We ran HSE06@PBE on a (111)-oriented surface of antifluorite lithium sulfide [Fm-3m] (16.4 Å thick film) and found that its calculated band gap is 4.40 eV.

We ran DFT (PBEsol) on a (110)-oriented surface of ordered CuIn₀.₅Al₁.₅ [Fmm2] (8.6 Å thick film) and found that its mean distance to the nearest neighbour is 2.517 Å, its distance between the film's outermost nuclei is 7.221 Å and its shortest distance between two atoms is 2.436 Å.

We ran revPBE+D3(BJ) on the (100) surface of Mg3H2Cl4 [I4/mmm] (7.3 Å film) (remark: doubtful: it includes the strain energy of another functional's geometry) and found that its surface energy is 0.35 J/m².

We ran RPBE on indium-site cadmium (next to 3 As and 1 P) in ordered InP₀.₅As₀.₅ [R3m] (+3% biaxial strain in the (0001) plane (cubic {111}), 1 in 14 substituted) (remark: doubtful: it includes the strain energy of another functional's geometry) and found that its substitution energy is 0.87 eV.

We ran rev-vdW-DF2 on rocksalt indium phosphide [Fm-3m] and found that its density of states within about 0.2 eV of the Fermi level is 0.561 states/eV per atom and its mean Fermi velocity is 7.223 10⁵ m/s.

When nickel-site cobalt in C15 Ni₂Zr (1 of 16 replaced) is calculated with DFT (PBEsol), the substitution energy is 0.07 eV.

When a (001)-oriented surface of rutile-type ruthenium(IV) oxide (6.2 Å thick film) is calculated with RPBE, the work function is 4.26 eV. Measurements on RuO2 (tetragonal, P42/mnm) find a work function of 5.2 eV.

We ran DFT (PBE) on a (001)-oriented surface of Hg₂P₃Cl [C2/c] (7.5 Å thick film) and found that its electron affinity is 5.20 eV.

We ran r²SCAN+D3(BJ) on GeSSe [P2₁/m] (remark: doubtful) and found that its density of states within about 0.2 eV of the Fermi level is 0.053 states/eV per atom.

When a (100)-oriented surface of Pd₂MoNbSi₂ [Pmn2₁] (7.4 Å thick film) is calculated with DFT (PBE), the surface energy is 2.13 J/m².

When tin-site gallium in columbite-type tin dioxide (1 of 8 replaced) is calculated with BLYP (remark: doubtful: it includes the strain energy of another functional's geometry), the substitution energy is 1.51 eV.

When a (11-20)-oriented surface of MoHfN₂ [P-6m2] (5.4 Å thick film) is calculated with DFT (PBEsol), the mean distance to the nearest neighbour is 2.089 Å, the distance between the film's outermost nuclei is 4.333 Å and the shortest distance between two atoms is 2.003 Å.